Simulation summary

ZrIrCoAl (space group F-43m, no. 216) by DFT (PBEsol) → Debye characteristic temperature from elastic data 369.1 K
InAl<sub>3</sub>P<sub>4</sub> (space group I-42m, no. 121) by GFN1-xTB (tight binding) → cell volume per atom 22.6 Å^3/atom
Rb<sub>4</sub>Li<sub>2</sub>BiSb (space group Amm2, no. 38), +3% uniaxial strain along [001], other dimensions held by HSE06 hybrid DFT (remark: without LO-TO splitting) → ω<sub>max</sub>(Γ) 406 cm⁻¹
SiGe<sub>2</sub> (space group Imm2, no. 44) by HSE06 hybrid DFT → cell volume per atom 21.9 Å^3/atom
HfTiGe2Si2 (space group C2) by AM05 (remark: doubtful: it includes the strain energy of another functional's geometry) → formation energy -0.57 eV atom⁻¹
Hf2Pt2ZnHg (space group C2/m) by r2SCAN meta-GGA → cell volume per atom 17.9 Å^3/atom
LiCu<sub>6</sub>Ge (space group P-6m2, no. 187) by MACE-MPA-0 (machine-learned potential) (remark: without LO-TO splitting) → ω<sub>max</sub>(Γ) 388 cm⁻¹
HfTiW<sub>4</sub> (space group F-43m, no. 216) by r2SCAN meta-GGA → near-Fermi-level density of states (DOS, window half-width ≈ 0.4 eV) 0.427 states/eV per atom, ω<sub>max</sub>(Γ) of the simulation cell 277.8 cm⁻¹